| crystal | functional | remark | result |
|---|---|---|---|
| HfAl3/AlAs(110) Schottky junction | r2SCAN | - | interface energy per unit area 1.41 J/m² |
| Na2S5(110) grown on LaSeF(10-12) | r²SCAN+rVV10 with HSE06 band edges | - | barrier height for holes going from Na2S5 to LaSeF -0.19 eV; barrier height for electrons going from LaSeF to Na2S5 0.14 eV |
| FeCo(110)/Ta4AlC3(0001) interface | r²SCAN+rVV10 | - | work of separation 5.04 J/m²; shortest interfacial contact distance 2.50 Å; ΔΦ (FeCo relative to Ta4AlC3) 0.29 eV |
| Cu6Sn5(100)/ScF3(110) interface | r²SCAN+rVV10 | - | shortest interfacial contact distance 2.05 Å; interfacial dipole -1.66 eV |
| InAs0.125P0.4375Sb0.4375/InSb0.375P0.625 heterostructure on a (001) GaSb substrate | HSE06+SOC | - | barrier height for electrons going from InAs0.125P0.4375Sb0.4375 to InSb0.375P0.625 0.034 eV; barrier height for holes going from InAs0.125P0.4375Sb0.4375 to InSb0.375P0.625 0.084 eV; theoretical band gap of InAs0.125P0.4375Sb0.4375 0.414 eV; theoretical band gap of InSb0.375P0.625 0.531 eV |
| cubic C(110) grown on CuInTe2(110) | r²SCAN+rVV10 with HSE06 band edges | - | barrier height for holes going from C to CuInTe2 -1.01 eV; barrier height for electrons going from CuInTe2 to C 3.46 eV |
| Ni(111) bonded to corundum-structured In2O3(0001) | r²SCAN+rVV10 | - | film–substrate separation 2.00 Å |
| Zn(0001)/BaBr2(001) interface | r²SCAN+rVV10 | - | shortest interfacial contact distance 2.87 Å; interfacial dipole 0.47 eV |
| Pd2Si on CdS(0001) | r2SCAN | - | interface energy per unit area 1.02 J/m² |
| Dy/Ga2AsSb(001) Schottky junction | r²SCAN with HSE06 band edges | this method failed a lab check: a barrier's change between two contacts on one III–V crystal; this method failed a lab check: a barrier's change between two nitrides or other such compounds on Si or Ge; 4f levels left out | barrier height Φ_Bn -0.24 eV; barrier height Φ_Bp 0.65 eV |
| Im-3m W(110) on I-42d CuInSe2(101) | r²SCAN+rVV10 | - | shortest interfacial contact distance 2.48 Å; interfacial dipole 0.02 eV |
| TaSi2(10-11)/Ti4O5(100) interface | r²SCAN+rVV10 | - | work of separation 2.53 J/m²; shortest interfacial contact distance 1.85 Å; ΔΦ (TaSi2 relative to Ti4O5) 1.78 eV |
| CdBr2(0001) [4H polytype] grown on AgInS2(101) | r²SCAN+rVV10 with HSE06 band edges | - | barrier height for holes going from CdBr2 to AgInS2 -1.74 eV; barrier height for electrons going from AgInS2 to CdBr2 0.69 eV |
| R3m NiS(11-20) on I4/mmm Ba2ZnN2(001) | r²SCAN+rVV10 with HSE06 band edges | this method failed a lab check: a barrier's change between two metals on one substrate | barrier height Φ_Bn 0.97 eV; barrier height Φ_Bp 0.22 eV |
| Imma Ca3GeO(121) on P-4m2 AlGaAs2(100) [zincblende (110)] | r²SCAN+rVV10 with HSE06 band edges | - | barrier height for holes going from Ca3GeO to AlGaAs2 1.33 eV; barrier height for electrons going from AlGaAs2 to Ca3GeO 0.19 eV |
| Fm-3m BaSe(100) on R3m MoS2(0001) | r²SCAN+rVV10 with HSE06 band edges | - | barrier height for holes going from BaSe to MoS2 0.58 eV; barrier height for electrons going from MoS2 to BaSe 1.84 eV |
| Mg(0001) bonded to Ta-terminated Ta2B(001) | r²SCAN+rVV10 | - | work of separation 2.64 J/m²; metal–substrate work of adhesion W_a (not exceeding 2σ_metal) 1.33 J/m²; contact angle (CA) 0 deg; film–substrate separation 2.54 Å |
| Bi4Si3O12(110)/PbSe(110) interface | r²SCAN+rVV10 | - | work of separation 0.51 J/m²; shortest interfacial contact distance 2.34 Å; interfacial dipole -0.01 eV |
| BaF2(110)/IrO2(100) interface | r²SCAN+rVV10 | this method missed its lab check | cross-plane DC dielectric constant of the film 7.51 |
| Cu3Au(111) bonded to AlF3(01−12) | r²SCAN+rVV10 | - | film–substrate separation 2.16 Å |
| YRh5/GaAs(100) Schottky junction | r2SCAN | - | interface energy per unit area -0.77 J/m² |
| NbO2(100) grown on InN(10-10) | r²SCAN+rVV10 with HSE06 band edges | - | barrier height for holes going from NbO2 to InN 0.37 eV; barrier height for electrons going from InN to NbO2 1.20 eV |
| BaMg2Sb2(10-11)/Te2SO7(010) interface | r²SCAN+rVV10 | - | work of separation 0.30 J/m²; shortest interfacial contact distance 2.05 Å; interfacial dipole -1.03 eV |
| Ga0.5Al0.5P/In0.125Al0.25Ga0.625P heterostructure on a (110) GaP substrate | HSE06+SOC | - | barrier height for electrons going from Ga0.5Al0.5P to In0.125Al0.25Ga0.625P 0.066 eV; barrier height for holes going from Ga0.5Al0.5P to In0.125Al0.25Ga0.625P -0.245 eV; theoretical band gap of Ga0.5Al0.5P 2.200 eV; theoretical band gap of In0.125Al0.25Ga0.625P 2.021 eV |